Calculated properties

Calculations on an O atom (bonded to 2 Ga and 2 Zn; 2.78 Å from the defect) at an O vacancy holding two H (charge +2; as one H on metal and a hydroxyl; the missing O was bonded to 1 In, 1 Ga and 2 Zn; nearest metals Ga at 1.9 Å, Zn at 2.1 Å, Zn at 2.5 Å, In at 2.6 Å and Ga at 3.5 Å) in a-InGaZnO4 model prepared by cooling at 3 K/ps with HSE06 on r2SCAN geometries (remark: such values missed their lab check; a learned potential made the glass; includes a lasting rearrangement of the glass) yield an oxygen-17 quadrupolar coupling C_Q of 4.91 MHz. Calculations on an N atom (in C4H12NO3Si; bonded to 2 C and Si; accepting an H bond from O) of the adsorbed product of the step O-SiMe2(NMe2)* + O3 → O-SiMe2(NMeCH2-OOOH)* (earlier: SiMe2(NMe2)2 binds at O-H and loses NMe2 as HNMe2) on α-cristobalite SiO2(101) with 4.9 Q³ silanols/nm² (coverage 0.61 × 10¹⁴ cm⁻²) with PBEsol ΔSCF on r2SCAN+rVV10 geometries (remark: not checked against measurements; the product may have lower forms) yield a N 1s core-electron binding energy shift (ΔCEBE) from N with 2 C and one Si as bonded neighbors in an isolated Me2Si(NMe2)2 molecule of 1.06 eV.